Calculated properties

InSnSb2 (R-3m) was studied in r2SCAN+rVV10, where its orbital-resolved DOS at E_F for In 5s (eV⁻¹ per In atom) equals 0.098, its orbital-resolved DOS at E_F for In 5p (eV⁻¹ per In atom) equals 0.21, its orbital-resolved DOS at E_F for Sn 5s (eV⁻¹ per Sn atom) equals 0.10, its orbital-resolved DOS at E_F for Sn 5p (eV⁻¹ per Sn atom) equals 0.21, its orbital-resolved DOS at E_F for Sb 5s (eV⁻¹ per Sb atom) equals 0.031 and its orbital-resolved DOS at E_F for Sb 5p (eV⁻¹ per Sb atom) equals 0.71.

Within GW (G₀W₀@r2SCAN), MgAl2Se4 (R-3m) is found to have a calculated band gap E_g of 2.87 eV.